compound & functional & remark & Schottky barrier to the conduction band [eV] & Schottky barrier to the valence band [eV] \\
\hline
Tb on AlAs(110) & r2SCAN with HSE06 band edges & this method failed a lab check: a barrier's change between two contacts on one III–V crystal; this method failed a lab check: a barrier's change between two nitrides or other such compounds on Si or Ge; 4f levels left out & 0.516 & 1.48 \\
Cd(101̄0) (P6₃/mmc) contact to BP(100) (F4̄3m), coincidence cell 2 & r2SCAN+rVV10 with HSE06 band edges & this method failed a lab check: a barrier's change between two metals on one substrate & 1.33 & 0.621 \\
Ti₂O₃(112̄0) (R3̄c) contact to MgO(100) (Fm3̄m) & r2SCAN+rVV10 with HSE06 band edges & this method failed a lab check: a barrier's change between two metals on one substrate & 2.45 & 4.24 \\
BaPd(010) (Cmcm) contact to AlN(101̄0) (P6₃mc) & r2SCAN+rVV10 with HSE06 band edges & this method failed a lab check: a barrier's change between two metals on one substrate & 3.07 & 2.58 \\
ML MoSi₂N₄/Ru(101̄0) & r2SCAN+rVV10 with HSE06 band edges & this method failed a lab check: a barrier's change between two contacts, against spectra & 0.162 & 2.21 \\
TiSi₂(001) (Fddd) contact to BaSnO₃(100) (Pm3̄m), coincidence cell 3 & r2SCAN+rVV10 with HSE06 band edges & this method failed a lab check: a barrier's change between two metals on one substrate & -0.736 & 3.32 \\
Fm-3m Cu(100) on Fm-3m NaCl(100) & r2SCAN+rVV10 with HSE06 band edges & this method failed a lab check: a barrier's change between two metals on one substrate & 2.40 & 4.28 \\
Ag(111) (Fm3̄m) contact to La₂Si₂O₇(001) (P2₁/c) & r2SCAN+rVV10 with HSE06 band edges & this method failed a lab check: a barrier's change between two metals on one substrate & 3.09 & 3.86 \\
ZrTe₃(001) (P2₁/m) contact to HfO₂(111) (P2₁/c) & r2SCAN+rVV10 with HSE06 band edges & this method failed a lab check: a barrier's change between two metals on one substrate & 3.28 & 2.39 \\
NiS(112̄0) (R3m) contact to CuAlO₂(011̄2) (R3̄m) & r2SCAN+rVV10 with HSE06 band edges & this method failed a lab check: a barrier's change between two metals on one substrate & 2.35 & 1.15 \\
Pm-3m ScAl3(110) on P42/mnm GeO2(110), fit 2 & r2SCAN+rVV10 with HSE06 band edges & this method failed a lab check: a barrier's change between two metals on one substrate & 0.268 & 3.48 \\
W(110) (Im3̄m) contact to AlSb(110) (F4̄3m) & r2SCAN+rVV10 with HSE06 band edges & this method failed a lab check: a barrier's change between two metals on one substrate & 0.596 & 0.959 \\